Simulation summary

| Compound | Symmetry | Case | Method | Static refractive index (independent-particle approximation with spin-orbit coupling) | Static birefringence Δn (IPA, with SOC) |
|---|---|---|---|---|---|
| sillenite TiBi$_{12}$O$_{20}$ | - | gap: HSE06, wavelength: 589, thickness: 500 | r2SCAN with spin-orbit coupling, by independent particles and with the shift to HSE06's gap, at long wavelengths | 2.38 | 0.000 |
| Au$_{3}$Rb$_{4}$Br | Im-3m | gap: G0W0, wavelength: 589, thickness: 500 | r2SCAN with spin-orbit coupling, by independent particles and with the shift to G0W0's gap, at long wavelengths | 2.10 | 0.000 |
| ScAlTeO6 | P42nm | gap: HSE06, wavelength: 589, thickness: 500 | r2SCAN with spin-orbit coupling, by independent particles and with the shift to HSE06's gap, at long wavelengths | 1.91 | 0.095 |
| Zn10Si9As12P4Te4 | I-4 | gap: HSE06, wavelength: 800, thickness: 500 | r2SCAN with spin-orbit coupling, by independent particles and with the shift to HSE06's gap, at long wavelengths | 3.18 | 0.013 |